First-principles data

A freestanding sheet of S₃Ti (space group Cmcm, no. 63) (1 layer) was studied in HSE06+D3, where its electron affinity χ equals 4.7 eV.

AlGaB4 (space group Immm) was studied in r²SCAN, where its mean density of states in a window of roughly ±0.4 eV centred on EF equals 0.126 states/eV per atom and its enthalpy of mixing ΔH_mix from the P6/mmm end members AlB₂ and GaB₂ equals 18.46 meV/atom.

Ni_Fe in FeIrTi₂ (space group Fm3̄m, no. 225) (1 in 8) was studied in GGA-PBEsol (remark: doubtful: the cells may be in different spin or electronic states, so their differences needn't come from the stated change), where its spin polarization near EF equals 25.44 % and its total spin magnetic moment of the cell equals 4.98 Bohr magnetons.

Within r²SCAN, V_Fe⁰ in FeMnSi₂ (space group P4/mmm, no. 123) (32-atom cell) (remark: doubtful) is found to have a spin polarization near EF of -40.18 % and a maximum local spin moment of 1.039 Bohr magnetons.

Mg_Si (site 3 of 7) in GeSi₇ (space group Cm, no. 8) (7.14% Mg) was studied in GGA-PBEsol, where its calculated energy gap between occupied and unoccupied states equals 0.000 eV.

A (101̄0)-oriented film of AlPdY₄Zn₂ (about 7 Å thick ({211} on the underlying cubic axes)) was studied in r²SCAN, where its mean density of states in a window of roughly ±0.2 eV centred on EF equals 0.809 states/eV per atom.

Within HSEsol, the Ni₂Si (010) surface (space group Pmmn, no. 59) (5.6 Å film) (remark: doubtful: it includes the strain energy of another functional's geometry) is found to have an E_surf of 2.3 J m-2.

A neutral S-on-W antisite (site 2 of 3) in NbW3S7Se (space group P3m1) (36-atom cell, from the pure elements) was studied in PET-OMAD-S (machine-learned potential) (remark: doubtful: it includes the strain energy of another functional's geometry), where its defect formation enthalpy ΔHf equals 5.1 eV.

BaCaNi₂Si₂ (space group P4mm, no. 99) was studied in rev-vdW-DF2, where its mean density of states in a window of roughly ±0.4 eV centred on EF equals 0.708 states/eV per atom.

Within GGA-PBEsol, a (100) film of CaAu2Si2 (about 11 Å thick) is found to have a cell length a of 4.306 angstrom, a unit-cell parameter b of 9.985 angstrom, an average nearest-neighbour interatomic distance of 2.566 angstrom and a separation of the outermost nuclei along the surface normal of 8.902 angstrom.

Within HLE17, Bi₃Mg₈Pt₂ (space group Cmmm, no. 65) is found to have a mean density of states in a window of roughly ±0.4 eV centred on EF of 0.342 states/eV per atom.

As measured, bulk Te (P3121) has a band gap of 0.33 eV. the Te (010) surface (space group P2₁2₁2₁, no. 19) (4.2 Å film) was studied in HSE, where its calculated bandgap energy equals 0.9 eV.

The (001) surface of VNiGe (space group P21/m) (6.7 Å film) was studied in r²SCAN, where its average nearest-neighbour interatomic distance equals 2.520 angstrom, its separation of the film's two opposite outermost atomic planes equals 5.014 angstrom and its shortest interatomic distance d_min equals 2.504 angstrom.

Within HSE, the C₂FSc₄ (112̄0) surface (space group R3̄m, no. 166) (6.6 Å film) is found to have an E_vac − EF of 3.1 eV.

Within GGA-PBEsol, B substituting for N (site 3 of 3) in HfTa5N6 (space group P-3m1) (1 in 24) is found to have a substitution energy of 2.3 eV.

Within GGA-PBEsol, Sc4ZrZn (space group P4/mmm) is found to have a mean density of states in a window of roughly ±0.2 eV centred on EF of 1.331 states/eV per atom, an isotropic shear modulus μ (Hill approximation) of 37.40 GPa, a Hill-averaged Young's modulus of 94.55 GPa, an elastic stiffness c11 of 113.3 GPa, an elastic stiffness c12 of 31.09 GPa and an elastic stiffness c13 of 54.25 GPa.

Within GGA-PBEsol, V_Co⁰ (6-fold site) in Co₇Ge₃Si₃Zr₄ (space group R3m, no. 160) (34-atom cell, from the pure elements) is found to have a defect formation enthalpy ΔHf of 2.8 eV.

Within HSE, SrZn2F6 (space group P-31m) is found to have a calculated width of the largest electronic gap close to EF of 7.131 eV and a calculated energy gap between occupied and unoccupied states of 7.131 eV.

the layered perovskite O₄RuSr₂ (001) surface (space group I4/mmm, no. 139) (6.3 Å film) was studied in r²SCAN, where its E_surf equals 0.8 J m-2.

Within HSE06+D3, Pt₃S₈Sn (space group P3̄m1, no. 164) is found to have an enthalpy of mixing ΔH_mix from the P3̄m1 end members SnS₂ and PtS₂ of -6.020 meV/atom.

Within r2SCAN+D3(BJ), Hᵢ⁰ in Cu₂MgO₄ (space group I4₁/amd, no. 141) (28-atom cell) (remark: doubtful: the moment doesn't fit the electron count, so bands are partly filled on this k-mesh) is found to have a total spin magnetic moment of the cell of 0.725 Bohr magnetons and a maximum local spin moment of 0.300 Bohr magnetons.

Au_Hg in GeHgI₆K₂ (space group R3, no. 146) (1 in 4) was studied in HSE (remark: doubtful: the run may have ended in a false, metastable or unconverged electronic or spin state), where its calculated width of the largest electronic gap close to EF equals 2.294 eV.

Within GGA-PBEsol, the AuS₂ScSeSn (010) surface (space group Cmcm, no. 63) (7.0 Å film) is found to have a calculated bandgap energy of 1.4 eV.

Ba2Sr2PbGeS8 (space group Pm) was studied in r²SCAN (remark: doubtful), where its average electron effective mass equals 0.71 mₑ.